First-principles data

| crystal | symmetry | system | functional | remark | result |
|---|---|---|---|---|---|
| HgAl₂Po₄ | I-4, tetragonal | neutral vacant aluminum site (VAl) (site 1 of 2), 35-atom simulation cell, with respect to the elemental phases | r²SCAN | doubtful | energy of formation 2.56 eV |
| HfPt₂Se₃Te₃ | Cm, monoclinic | - | EV93 | doubtful: the gap is so narrow that the bands may be crossed or inverted | calculated Eg^dir 0.517 eV |
| CdSnO3 | P21/m | (010) surface, 8.1 Å film | SG4 | - | E_vac − E_VBM 5.59 eV |
| TaAg₃Pt | Cm, monoclinic | - | r²SCAN | - | Debye temperature ΘD from the average sound velocity 260.4 K |
| Hf₂SnSe₅Te | Cm, monoclinic | - | r2SCAN+D3(BJ) | - | volume 27.1 Å³ per atom |
| Ga₃N₂P | P3m1, trigonal | (11-20) facet, t_film = 6.8 Å | LDA | - | conduction band minimum below the vacuum level 4.52 eV |
| Hg₂TeBr₃ | P2₁/c, monoclinic | neutral lithium interstitial (Liᵢ), 24-atom supercell | PBE0 | - | calculated highest occupied to lowest unoccupied eigenvalue gap 1.631 eV; net magnetic moment of the simulation cell (spin only) 1 μB; highest spin magnetic moment among all atomic sites 0.314 μB |
| W₃Mo₂S₁₀ | Cm, monoclinic | 2D form, 1-layer | rVV10 | - | cleavage energy 0.46 J m⁻² |
| SrSiO₃ | Pm-3m, cubic | tin substitutional on silicon (SnSi), 1-in-8 replacement | r²SCAN | - | substitutional energy 3.03 eV |
| Pb₅SnTe₆ | C2/m, monoclinic | - | r²SCAN | - | closest atom–atom distance 3.209 Å |
| LaCe₂Sn₃Bi₆ | C2/m, monoclinic | - | PBEsol+SOC | - | mean density of states in a window of roughly ±0.4 eV centred on EF 1.439 states/eV per atom |
| YGaCl₄ | C2/m, monoclinic | - | optB86b-vdW | - | calculated bandgap energy 2.64 eV |
| Ag₂AuIn | P3m1, trigonal | (11-20) facet, t_film = 4.5 Å | PBEsol | - | vacuum work function 4.52 eV |
| Pt5Se8Te2 | P-3m1 | neutral Se-on-Pt antisite (site 1 of 3), 45-atom cell | r2SCAN+D3(BJ) | - | mean outward relaxation of the nearest neighbours around the defect 0.141 Å; maximum atomic displacement in the host lattice 0.203 Å |
| hexagonal ZnTe | P6₃mc, hexagonal | scandium substitutional on zinc (ScZn), 1-in-18 replacement | DSH | doubtful | net magnetic moment of the simulation cell (spin only) 1 μB |
| MgNiP2O7 | C2 | - | revTPSS | - | calculated widest gap in the density of states around EF 1.955 eV; calculated highest occupied to lowest unoccupied eigenvalue gap 1.955 eV |